| crystal | space group | case | functional | remark | result | expt. |
|---|---|---|---|---|---|---|
| A-type Lu$_{2}$O$_{3}$ | - | - | HSE06+BSE | - | index of refraction n at a wavelength of 589 nm accounting for electron-hole attraction 2.180 | Lu2O3 (Ia-3): refractive index = 1.9349 (at 589 nm) |
| Mn$_{4}$Al$_{2}$InGa intermetallic | P4/mmm, tetragonal | 2 + 2 superlattice | r2SCAN | doubtful | V/N 15 Å^3/atom | - |